DFT results

pristine β-Ga2O3(010), surface Ga atom (bonded to 4 O, and to Cl of the adsorbate; 0.3 Å below the adsorbate-free surface's top heavy atom) beside intact adsorbed MoO2Cl2, coverage 0.73 × 10¹⁴ cm⁻² by r2SCAN ΔSCF on r2SCAN+rVV10 geometries (remark: its lab check passed, but had no case like this; the surface is metastable, as it has a lower form; its calibration, in a metal, may not carry over; at best metastable, as a reacted form is lower) => core-level Ga 2p3/2 binding energy (from the vacuum level of the adsorbate-free surface, calibrated to one measured line) 1123.09 eV
hydroxylated wurtzite ZnO(0001), with 5.6 bridging OH per nm², Ga atom (in CH3Ga; bonded to C, and to 3 O of the surface) of the adsorbed product of the step O-H* + O-GaMe2* → (O)2GaMe* + CH4 (earlier: GaMe3 binds at O-H and loses Me as CH4), coverage 0.92 per nm² by r2SCAN ΔSCF on r2SCAN+rVV10 geometries (remark: its lab check passed, but had no case like this; the slab has an unscreened polarization field; the slab's own field lowers the top's lines by roughly 0.2 eV against the substrate's; its calibration, in a metal, may not carry over; the product may have lower forms) => core-level Ga 2p3/2 binding energy (from the vacuum level of the adsorbate-free surface, calibrated to one measured line) 1119.90 eV